Simulation summary

r²SCAN+rVV10 run on CsAmS4 in P4/nbm finished: calculated bandgap = 0.00 eV
DFT-HSE06 run on Cs2TeI6 in Fm-3m finished: calculated bandgap = 1.77 eV [experiment: optical gap = 1.59 eV (approximate, UV-visible diffuse reflectance)]
DFT-HSE06 run on Sr₂ScGaSe₅ in Cmc2₁ finished: calculated bandgap = 2.23 eV
DFT-HSE06 run on BaVS3 in Cmc21 finished: calculated bandgap = 1.95 eV
DFT-HSE06 run on Ge₂OF₂ in C2/m finished: calculated bandgap = 4.19 eV
DFT-HSE06 run on K₂Ag₂MgCl₆ in R-3m finished: calculated bandgap = 4.11 eV
DFT-HSE06 run on Ba₄LuPt₃O₁₂ in C2/m finished: calculated bandgap = 0.00 eV
DFT-r2SCAN run on Zr3Ga4 in Cmcm finished: calculated bandgap = 0.00 eV
DFT-HSE06 run on Ti₂NbSe₄ in C2/m finished: calculated bandgap = 0.00 eV
DFT-HSE06 run on BaCuMgF₇ in P2₁/c finished: calculated bandgap = 3.52 eV
DFT-HSE06 run on Cs₂NaCoF₆ in C2/m finished: calculated bandgap = 4.06 eV
DFT-HSE06 run on ordered YSe₀.₅S₀.₅ in R-3m finished: calculated bandgap = 0.00 eV